* carbon (Fd-3m), stretched along [111], otherwise unconstrained: DFT-r2SCAN (remark: on a k-mesh that may miss the band edges) calculated band gap (at 0% tensile strain) 4.36 eV, calculated band gap (at 1% tensile strain) 4.33 eV, calculated band gap (at 2.5% tensile strain) 4.28 eV, calculated band gap (at 5% tensile strain) 4.15 eV, calculated band gap (at 7.5% tensile strain) 3.60 eV, calculated band gap (at 10% tensile strain) 2.54 eV
* SiCl$_{4}$ on TiN(111) covered by a full layer of F at the positions the next N atoms would take, 1.08 intact molecules per nm²: r²SCAN+rVV10 (remark: an idealized termination) shortest nonbonded distance from adsorbate Cl to surface Ti 4.04 Å, largest change in Si-Cl bond length on adsorption 0.001 Å